Simulation summary

compound; symmetry; system; functional; remark; result
Mo diffusion along the (10-13)[1-210] symmetric tilt grain boundary in hcp Ru; -; -; r²SCAN; this method missed its lab check; segregation energy from the Ru lattice interior, most stable bulk site as reference (negative = stable segregation) -0.27 eV
gaseous GaMe2(OSiH3); -; name: dimethyl(siloxo)gallium; binary-encounter-Bethe (BEB) theory on Hartree-Fock orbitals with an ωB97M-V threshold; this method missed its lab check; peak value of the total electron ionisation cross-section Q_ion 13.9 Å²
β-Si3N4(0001) surface with 6.0 NH2/nm² and 6.0 NH/nm²; -; "reaction N-Si(SiCl3)Cl2* + N2H4 → N-Si(SiCl3)Cl(NHNH2)* + HCl (co-reactant's ligand exchange; following N-H* + Si2Cl6 → N-Si(SiCl3)Cl2* + HCl; the grafted Si is bonded to one NH of the surface; SiCl3 = trichlorosilyl), 1.50 nm² cell"; r2SCAN+rVV10; not checked against measurements; "E_ads of the unreacted molecule (negative = bound) -0.82 eV; reaction energy with both reactants and products at infinite separation 0.35 eV; reaction energy from separated reactants to separated products, best site found 0.15 eV; pre-desorption reaction energy, from separated reactants to adsorbed products -0.70 eV; product desorption energy 1.05 eV"
copper dialuminide (CuAl2); I4/mcm, No. 140; freestanding (101) thin film (t = 0.75 nm), 12 atomic layers, both faces Al-terminated and cut 0.34 Å above the next Cu layer, with 4.3 Cl atoms/nm² adsorbed in an ordered layer on the top face; PBEsol on rescaled r2SCAN geometries; not checked against measurements; adsorption energy per Cl atom relative to ½ Cl2 (negative = bound, no ZPE) -2.33 eV
amorphous phase of In-Ga-Zn-O with 2:1:2 cation stoichiometry; -; "Ga atom (bonded to 4 O; 3.82 Å from the defect) at interstitial H (charge -1; as a hydroxyl; nearest metals Zn at 2.4 Å, In at 2.5 Å, Zn at 2.7 Å, In at 2.9 Å and In at 3.0 Å)"; LAK on r2SCAN geometries; "such values missed their lab check; a learned potential made the glass; it may ionize in a larger cell; metals trap two of the electrons, and in HSE06 such forms are almost never as stable as charge +1"; quadrupole interaction constant C_Q of the ⁷¹Ga nucleus 17.2 MHz
4H-silicon carbide; -; Mg_Si-Mg_Si complex, on the hexagonal site of Si and the quasi-cubic site of Si, net spin 2 μB at charge 0 and 3 μB at charge -1, in a metastable form at charge 0; HSE; "may be a broken-symmetry spin state; the spin is unsure; such values missed their lab check"; luminescence band width at 0 K for capture of an electron by the defect with charge 0 0.34 eV
amorphous phase of In-Ga-Zn-O with 3:2:1 cation stoichiometry; -; "In atom (neighbours O at 2.08, 2.10, 2.15, 2.15 and 2.18 Å; nearest metal Ga at 3.05 Å; 4.96 Å from the defect) at an O vacancy holding one H (charge 0; as H on metal; the missing O was bonded to 1 In, 1 Ga and 2 Zn; nearest metals Zn at 1.9 Å, Ga at 1.9 Å, Zn at 2.4 Å, In at 2.4 Å and Ga at 2.6 Å)"; r²SCAN; "not checked against measurements; a learned potential made the glass; this method's Ga and In couplings were 30 to 70% too small in two measured radicals; the isotropic part lacks core polarization; this form is never the stable one in HSE06"; "A_iso(¹¹⁵In) 26.6 MHz; smallest-magnitude principal value of the ¹¹⁵In hyperfine tensor 24.6 MHz; principal value of A(¹¹⁵In) with the second-largest magnitude 25.3 MHz; principal value of A(¹¹⁵In) with the largest magnitude 29.9 MHz"
tetragonal P42/nmc HfO2 with Gd substituting 12.5% of the cation sites and F substituting 6.25% of the anion sites; -; stress-free, one quasi-random Hf28Gd4O60F4 cell; HSE06 on r2SCAN+rVV10 geometries; "not checked against measurements; the tetragonal cell is distorted, and is tetragonal only on average; 4f levels left out"; "highest occupied state relative to that of the ferroelectric Pca2_1 phase (anion alignment) -0.12 eV; conduction-band offset relative to the polar Pca21 phase (anion-aligned) 0.01 eV"
aqueous oxidation of the Si-Si bond of SiF3-SiH2BH3⁻ (a cluster model of boron-doped silicon) by HO2⁻; -; 3 further explicit waters, etchant at 1 mol/L, multistep oxidation; DLPNO-CCSD(T)/CBS//B3LYP-D4 plus ωB97M-V/SMD solvation; "this method missed its lab check; continuum solvation is poor at so high a charge"; "largest free energy barrier at 25 °C measured from the reactants or any preceding minimum 28.6 kJ/mol; log10 of the per-bond transition state theory rate in s⁻¹ at 25 °C in 1 M etchant 7.8"
one additional Ar atom incorporated in an amorphous Ta4N5 matrix; -; mean over cells, no tunneling; r2SCAN + harmonic transition-state theory; "not checked against measurements; a cell of the glass isn't fully settled; the settled glass's own saddles weren't calculated, which makes the barrier unsure; a most stable site has a host atom moved to another place, and a lower one may have been missed; mostly host atoms move at a saddle, so the prefactor is poor; leaves out a cell with no converged saddle; for H in metallic glasses such barriers are mostly above the measured ones; a learned potential made the glass; may be off by several orders of magnitude"; "common logarithm of the diffusion coefficient D (m² s⁻¹) at 25 °C -92.9; common logarithm of the diffusion coefficient D (m² s⁻¹) at 100 °C -75.7; common logarithm of the diffusion coefficient D (m² s⁻¹) at 400 °C -45.2"
shorted MIM capacitor with a wurtzite Al0.86B0.14N(0001) dielectric and Cu(111) electrodes; -; 8 cation planes thick, ordered alloy with zigzag chains of the rarer cation, fcc Cu strained to fit the film, abrupt single-domain model; RPBE on r2SCAN+rVV10 geometries; "the same calculation in HSE06 missed its lab check; the electrode is strained by up to 6.1%"; "n-type Schottky barrier with polarisation pointing away from the interface 3.25 eV; conduction-band offset from the electrode Fermi level (P toward the interface) 2.69 eV; p-type Schottky barrier with polarisation pointing away from the interface 1.28 eV; Φ_p (P pointing toward the interface) 1.84 eV"
dissociation of adsorbed SiCl2OCH(CH3)2 into adsorbed CH3CH(CH3)O and SiCl2 on Si/Ti-terminated C54-TiSi2(131) (axis setting a < b < c); -; -; rev-vdW-DF2; "the saddle has no imaginary mode on a rigid slab; the barrier may be too low, as DFT didn't follow the whole path"; "O-Si bond length in the transition state (breaking bond) 2.67 angstrom; net adsorbate charge at the transition state from Bader analysis -0.92 e; zero-point energy correction to the forward activation energy -0.03 eV"
boron nitride (BN); F-43m, No. 216; Mg_B-Mg_B complex, charge 0, spin 1, about C2v symmetry, nucleus: N with 4 B at 1.54 to 1.58 Å, 2.38 Å from the atom with the most spin, mean of 4 alike; HSE; probably depends on the cell's size; atomic p spin population ρ_p (PAW sphere) 0.032 electrons
hydroxylated monoclinic ZrO2(001) slab carrying 7.5 bridging OH groups per square nanometer; -; band of the Zr-O stretch of O bonded to Mo and Zr (one mode per cell) at the reacting site after the step O-H* + MoO2Cl2 → O-MoO2Cl* + HCl, 1.1 nm² cell; rev-vdW-DF2; "such values missed their lab check in r2SCAN+rVV10; the product may have lower forms; less sure, as it couples to atoms that were held"; vibrational frequency in the harmonic approximation 398 1/cm
the product complex of the gas-phase protolysis AlCl3 + HBr → AlBrCl2 + HCl; -; singlet; ωB97X-D3(BJ); -; "d(H–Cl) for the bond formed by the reaction 1.29 angstrom; Mayer bond order of the new H–Cl bond made by the reaction 0.93"
amorphous phase of In-Ga-Zn-O with 3:1:1 cation stoichiometry; -; "O atom (neighbours Ga at 2.04 Å (which has 5 O), In at 2.14 Å (5 O), Zn at 2.18 Å (4 O), In at 2.29 Å (6 O); 2.96 Å from the defect) at an O vacancy (charge +2; the missing O was bonded to 4 In; nearest metals In at 2.2 Å, In at 2.6 Å, In at 2.7 Å, In at 3.1 Å and In at 3.6 Å), 1 eV broadening, energy scale calibrated to ZnO's measured peak"; r2SCAN with half a core hole; "not checked against measurements; a learned potential made the glass"; "maximum cross-section σ_max of the 1st of 3 O K-edge absorption peaks 1.28 Mb; O K-edge XANES peak height (absolute cross section, 2nd of 3 peaks) 0.98 Mb; O K-edge XANES peak cross-section (peak 3 of 3) 0.41 Mb"
Cu(CH3C(O)CHC(CH2)O) adsorbed on Al/Cu-terminated η2-CuAl(001) (axes b < c < a); -; -; RPBE//rev-vdW-DF2; the same calculation in rev-vdW-DF2 missed its lab check; formation energy ΔE_f with respect to solid copper and gaseous CH4, H2O and H2 5.37 eV
reaction IrCl(CO)3* → IrCl(CO)2* + CO* on Si-terminated IrSi(011) (axes b < a < c) precovered with 19.1 Ir per nm²; -; 1.57 nm² cell; harmonic transition-state theory on RPBE//rev-vdW-DF2; may be too fast, as any rise to the separated fragments isn't counted; log10 of the reactive uptake coefficient per gas-surface collision at T = 300 °C 0.0
elementary step CH3CCHCCH* + * → CH3CCHC* + CH* on Al-terminated Ni2Al3(10-11); -; -; optB88-vdW//rev-vdW-DF2; not checked against measurements; reaction energy at infinite separation of the adsorbed species -0.96 eV
alpha-quartz germanium dioxide; -; V_Ge center, net spin 0 μB at charge 0 and 1 μB at charge -1, in a metastable form at charge 0; r²SCAN; "a lower electronic state was found; it has rearranged away from the named sites; one charge is never the lowest (negative U); one vibration describes it poorly; such values missed their lab check"; "Huang-Rhys parameter for charge state 0, from the relaxed geometry of charge state -1 79; accepting-mode phonon energy ħΩ for charge state 0, along the 0/-1 configuration coordinate 33 meV; accepting-mode phonon energy ħΩ for charge state -1, along the 0/-1 configuration coordinate 53 meV"
(001)-oriented anatase TiO2 after surface hydroxylation (4.7 × 10¹⁴ terminal OH groups/cm²); -; "surface Ti atom (bonded to 4 O, and to O of the adsorbate; 1.5 Å below the adsorbate-free surface's top heavy atom) beside the adsorbed product of the step OH* + tBuOH → OtBu* + H2O, coverage 0.78 per nm²"; r2SCAN ΔSCF on r2SCAN+rVV10 geometries; "the real surface's full reconstruction is left out; its calibration, in a metal, may not carry over; the product may have lower forms; less sure for a transition metal in a compound"; Ti 2p3/2 core ionization energy (relative to the vacuum level of the surface with no adsorbate, calibrated using one experimental peak) 463.13 eV
gas-phase protolysis Mo(CH2CHCH2)Cp(CO)2 + (CH3)2NNH2 → Mo(CH3N(CH3)NH)Cp(CO)2 + CH3CHCH2; -; -; ωB97X-D3(BJ); -; "entropy of activation at 298 K with respect to the free reactants (singlet channel, 1 bar standard state) -180.9 J/(mol K); ΔZPVE from the separated reactants to the singlet TS -10.2 kJ/mol"
wurtzite gallium nitride; -; F_N-Li_Ga complex, charge +1, spin 1/2, about Cs symmetry, nucleus: Ga with 4 N at 1.93 to 1.94 Å, 1.94 Å from the atom with the most spin; PBEsol on HSE06 geometries; the isotropic part lacks core polarization; "A_iso(⁶⁹Ga) -69.9 MHz; b(⁶⁹Ga) (axial hf term, A∥ = a + 2b) 2.02 MHz"
interstitial H near the interface of amorphous SiO2 on monolayer MoS2; -; 0.4 Å into the monolayer MoS2 from interface 1, bonded to 1 O at charge +1, bonded to 1 H at charge -1, Fermi level at the VBM of monolayer MoS2, against H2 molecules; HSE06+D3(BJ); "one site in one model; the defect moves or rebonds away from this site; its depth differs with its charge; not checked against measurements"; formation energy (q = -1) 3.01 eV
the reaction CH* → C* + H* on Si-terminated tetragonal WSi2(112) precovered with 4.8 F per nm²; -; 1.24 nm² cell; rev-vdW-DF2; "this method missed its lab check on clean surfaces' barriers; the surface itself rearranges"; "energy barrier for the surface reaction from the adsorbed initial state 1.79 eV; transition-state energy relative to the separately adsorbed products 0.65 eV; ΔE_TS relative to the clean surface (gas-phase reference for both) -0.03 eV"
bare (0001)-oriented cobalt surface; -; "Si atom (in SiH2; bonded to 2 H, and to 3 Co of the surface) of the adsorbed product of the step SiH2Cl* → SiH2* + Cl* (earlier: SiH2Cl2 dissociates at its bond to Cl), coverage 1.19 per nm²"; r2SCAN+rVV10; the product may have lower forms; "minimum bond distance r_min(Si–H) 1.49 angstrom; maximum Si–H bond length 1.67 angstrom; d_min(Si_ads–Co_surf) 2.24 angstrom; maximum bond length r_max(Si–Co_surf) 2.25 angstrom; vertical distance above the highest heavy atom of the adsorbate-free surface 1.7 angstrom"
OH⁻-induced splitting of Si(OSiH3)(OH)2-OSiH3 (SiO2 model cluster) at its Si–O bond under aqueous conditions; -; 1 further explicit water, etchant at 1 mol/L, associative path; PBE0-D3(BJ)/SMD//B3LYP-D4; "this method missed its lab check; with so few waters the barrier may be far off"; "largest free energy barrier at 25 °C measured from the reactants or any preceding minimum 57.3 kJ/mol; log10 of the per-bond transition state theory rate in s⁻¹ at 25 °C in 1 M etchant 2.7"
ceria (CeO2); Fm-3m; B on O's site; r²SCAN; -; "nearest-neighbour distance d_NN of B (neighbour: O), charge +5 1.39 angstrom; displacement of B from the lattice site in charge state +5 1.47 angstrom"
amorphous phase of In-Ga-Zn-O with 2:1:3 cation stoichiometry; -; random O atom, defect-free; LAK with a full core hole on r2SCAN geometries; "such values missed their lab check; a learned potential made the glass"; "56-site average of the O K-shell photoabsorption threshold E_th (0.25 Mb crossing, 1 eV smearing, calibrated to the experimental ZnO peak position) 531.97 eV; O K-edge XANES onset energy (minimum across 56 sites, 0.25 Mb cross-section criterion, 1 eV broadening, energy scale aligned with the measured ZnO peak) 531.04 eV; O K-edge onset (σ = 0.25 Mb, 1 eV broadening, calibrated to expt. ZnO peak, max. of 56 sites) 532.74 eV; spread (1 s.d.) of the X-ray absorption onset at the oxygen K edge among 56 sites 0.44 eV; mean O K-edge absorption threshold energy over the 3 sites coordinated to 1 Ga and 2 Zn (defined at 0.25 Mb, 1 eV broadening, energy axis calibrated on the measured ZnO peak) 532.06 eV; mean O K-edge absorption threshold energy over the 3 sites coordinated to 1 Ga and 3 Zn (defined at 0.25 Mb, 1 eV broadening, energy axis calibrated on the measured ZnO peak) 532.40 eV"
bare alpha-Al2O3 (0001); -; C atom (bonded to 3 H and C) of intact adsorbed HNEtMe, coverage 0.73 per nm²; HSE06 ΔSCF on r2SCAN+rVV10 geometries; not checked against measurements; core-level C 1s binding-energy shift (relative to C bonded to 3 H and C in gaseous HNEtMe) -0.25 eV
bare bixbyite In2O3(111); -; recoil ejection of O from the surface, kick 50° from the outward normal at a random open azimuth to the O atom, which has 3 O-In bonds to the surface and is outermost, 1.78 nm² cell at 0 K; r²SCAN; "not checked against measurements; not converged with the k-mesh"; unrelaxed removal energy of neutral O (all atoms fixed) 5.96 eV
H-terminated Si(100)-(2×1) (one H per dimer atom); -; one impact of a neutral 25 eV Kr atom, incident along the normal, on a line that passes 1.92 Å from Si 1.2 Å below the top and 0.14 Å from Si 2.5 Å below the top, slab at 0 K, depths below the host's highest atom, negative above it; r2SCAN molecular dynamics; one trajectory, not a mean; "projectile kinetic energy at 56.2 fs 9.64 eV; projectile kinetic energy at 58.4 fs 8.23 eV; projectile kinetic energy at 137.7 fs 1.67 eV; projectile kinetic energy at 256.5 fs 1.67 eV; projectile kinetic energy at 412.7 fs 0.01 eV; projectile kinetic energy at 538.1 fs 0.28 eV"